First-principles data

hexagonal hafnium (Hf) in P63/mmc, #194, As solute atom at an Hf lattice site near the I2 SF on (0001) | r²SCAN | nearest-neighbour distance of As at the site closest to the fault plane 3.071 Å | d_NN(As) far from the fault 3.077 Å | relaxation volume at a bulk-like site far from the fault plane -10.0 Å3
hexagonal silicon carbide (SiC) in P63mc, #186, As substituting for Si at the 90° Si-core basal Shockley partial, 4H polytype, Burgers vector 1/3⟨1-100⟩, line along ⟨11-20⟩, glide plane (0001), core structure: glide set, with the single-period reconstruction, one defect per 12.3 Å of line | r²SCAN | nearest-neighbour distance of As in the bulk, charge state +1 1.92 Å | Löwdin partial charge of As in the bulk for the +1 charge state 1.20 e